DFT results

When strontium tin oxide (SrSnO3) in Imma, No. 74 ((001) biaxial strain, ε∥ = +1.5%, ε⊥ = 0) is calculated with rigid-ion Morse (force field), the strain-induced change in total energy is 6.299 meV atom⁻¹ and the ⟨σ∥⟩ (tension positive) is 4.868 GPa.
We ran GGA-PBE on cadmium(II) sulfide (CdS) in P6_3/mmc, No. 194 ((11-20) biaxial strain, ε∥ = +3%, ε⊥ = 0) and found that its strain-induced change in total energy is 17.30 meV atom⁻¹ and its ⟨σ∥⟩ (tension positive) is 4.027 GPa.